Computed values

* strontium-doped HfO$_2$, antipolar orthorhombic phase (Pbca), 3.12% of cation sites doped, 1.56% of oxygen sites vacant as compensation, epitaxially strained to the (001) plane of the polar phase at 0% biaxial strain, in its own lowest-energy orientation, single Hf$_{31}$SrO$_{63}$ SQS: r²SCAN+rVV10 Sr effective coordination number 6.4, mean interatomic distance from Sr to its bonded neighbors 2.463 angstrom, Hf effective coordination number 6.7, mean interatomic distance from Hf to its bonded neighbors 2.131 angstrom, O effective coordination number 3.4, mean interatomic distance from O to its bonded neighbors 2.131 angstrom
* polar orthorhombic (Pca21) ZrO2 with Sr on 3.12% of the cation sites and compensating vacancies on 1.56% of the O sites, (001) film at 0% biaxial strain, one quasi-random Zr31SrO63 cell: r²SCAN+rVV10 Sr effective coordination number 6.3, mean interatomic distance from Sr to its bonded neighbors 2.444 angstrom, Zr effective coordination number 6.6, mean interatomic distance from Zr to its bonded neighbors 2.143 angstrom, O effective coordination number 3.3, mean interatomic distance from O to its bonded neighbors 2.144 angstrom